First-principles data

At the r²SCAN-D4/SMD//B3LYP-D4 with no outer waters level, the aqueous conversion of [Y(C6H5O2)(H2O)6]²⁺ (dodecahedral, singlet, ligand bound by 1 phenolic O and 1 phenolic OH, protonated at coordinated phenolic O) to [Y(C6H5O2)(H2O)7]²⁺ (square antiprismatic, singlet, ligand bound by 1 phenolic O, protonated at phenolic O) (balanced by liquid water; ligand, in any protonation state: catecholate) (remark: not checked against measurements) shows a ΔG⦵ at 25 °C of 8.5 kJ mol⁻¹.

According to r2SCAN, I bound to the Al vacancy in cubic platinum dialuminide (PtAl$_{2}$) [Fm$\bar{3}$m] (I coordination: 4 Pt + 6 Al) (remark: not checked against measurements; the lowest interstitial has a host atom off its site, which may take a high barrier to reach; in the undisturbed crystal it would dissolve less, bind to vacancies much more strongly and perhaps move faster) has a binding energy E$_{b}$ between the vacancy and the I interstitial (zero-point vibrations omitted, positive if binding is favourable) of 1.59 eV and a binding energy E$_{b}$ between the vacancy and the I interstitial (zero-point vibrations included, positive if binding is favourable) of 1.58 eV.

According to r²SCAN+rVV10, the etch step HBr(g) → Br (on 1 Zr) + H (on 1 O), with the surface's Zr-F and Zr-F formed, and O-Zr and Zr-F parted (HBr splitting its H-Br bond, starting over Zr and O) on fluorinated monoclinic ZrO$_{2}$($\bar{1}$11) carrying 18.0 F per square nanometre (simulation box with 1.33 nm² in-plane area) (remark: the saddle covers only a later part of the step; the surface is metastable, as it has a lower form; charges from the smooth valence density) has a q$_{Bader}$(reacting O) at the TS of -1.29 e, a q$_{Bader}$(reacting Zr) at the TS of 2.72 e, a q$_{Bader}$(reacting Br) at the TS of -0.41 e and a q$_{Bader}$(reacting H) at the TS of 0.46 e.

According to RPBE//rev-vdW-DF2, BOC(CH3)(CHC(CH3)(O)) adsorbed on Mo(111) (remark: the same calculation in rev-vdW-DF2 missed its lab check) has a formation energy with BH$_{3}$(g), H$_{2}$O(g), CH$_{4}$(g) and H$_{2}$(g) as reference species of 3.84 eV.